DFT results

[r2SCAN] Mg5La2Ca [#139]: volume per atom = 28.9 Å³ per atom
[r2SCAN] Sr2H2S [#164]: volume per atom = 21.2 Å³ per atom
[r2SCAN] Ga2Ti6N [#123]: volume per atom = 14.8 Å³ per atom
[r2SCAN] Cu3Al [Immm]: volume per atom = 12.1 Å³ per atom
[r2SCAN] Ca2Pd3Si5 [Ibam]: volume per atom = 17.2 Å³ per atom
[r2SCAN+rVV10] LuKRb2Cl6 [#225]: volume per atom = 32.4 Å³ per atom
[r2SCAN] AuMg7 [#225]: volume per atom = 20.7 Å³ per atom
[r2SCAN+U] InCeK2Cl8 [#10]: volume per atom = 31.9 Å³ per atom
[r2SCAN] Sn2Ba8P [#12]: volume per atom = 44.4 Å³ per atom
[r2SCAN] HfZn22 [Fd-3m]: volume per atom = 14.6 Å³ per atom
[r2SCAN] TaGaCa2O6 [#12]: volume per atom = 11.5 Å³ per atom
[r2SCAN+U] AlFe2Ba3O9 [#164]: volume per atom = 12.3 Å³ per atom
[r2SCAN+rVV10] PuAg2Rb2Te4 [#12]: volume per atom = 33.0 Å³ per atom
[r2SCAN] Na4Si2Se5 [#2]: volume per atom = 24.4 Å³ per atom
[r2SCAN] Fe2Sc7Se2 [#44]: volume per atom = 20.0 Å³ per atom
[r2SCAN] Os3AlSi2 [P4/mmm]: volume per atom = 12.9 Å³ per atom
[r2SCAN] Zr6IrBi2 [P-62m]: volume per atom = 22.6 Å³ per atom
[r2SCAN] Zn2Sr6N [#14]: volume per atom = 35.2 Å³ per atom
[r2SCAN] Sc4Y5 [#69]: volume per atom = 29.8 Å³ per atom
[r2SCAN] Zn12CuTi3 [#123]: volume per atom = 14.2 Å³ per atom
[r2SCAN] GaCaB3O7 [#67]: volume per atom = 8.8 Å³ per atom
[r2SCAN] Sr3AgAl3Ge2 [P-62m]: volume per atom = 23.8 Å³ per atom
[r2SCAN+U] Ni2BiNa2O6 [#12]: volume per atom = 12.2 Å³ per atom
[r2SCAN+U] Co3NiPbO8 [#12]: volume per atom = 11.5 Å³ per atom
[r2SCAN] ScAgTl2F6 [#225]: volume per atom = 17.1 Å³ per atom
[r2SCAN+U+rVV10] MnTl2Cs2Cl6 [#12]: volume per atom = 33.4 Å³ per atom
[r2SCAN+rVV10] Hg2ZnBr6 [C2/c]: volume per atom = 31.0 Å³ per atom
[r2SCAN+rVV10] BiSr2I [#166]: volume per atom = 40.3 Å³ per atom
[r2SCAN] PtPdScCa [#216]: volume per atom = 19.1 Å³ per atom
[r2SCAN+rVV10] Bi2TlNa2Rb3 [#156]: volume per atom = 39.8 Å³ per atom
[r2SCAN] Rh4PrB4 [#137]: volume per atom = 12.0 Å³ per atom
[r2SCAN] FeLaGeH [#129]: volume per atom = 17.1 Å³ per atom